Computed values

[DFT (r2SCAN)] amorphous InGaZnO4 of low density (5.24 g/cm³), O atom (bonded to 2 In and 1 Ga; 2.86 Å from the defect) at an O vacancy (charge 0; the missing O was bonded to 2 Ga and 1 Zn; nearest metals Zn at 1.5 Å, Ga at 1.5 Å, Ga at 2.6 Å, In at 3.3 Å and In at 3.8 Å) (remark: not checked against measurements; a learned potential made the glass; includes a lasting rearrangement of the glass; with the core hole its sign may differ): initial-state oxygen 1s core-electron binding energy minus its mean value in the film without defects = -0.36 eV, O 1s binding energy shift in the initial-state approximation, relative to the same atom without the defect = -0.38 eV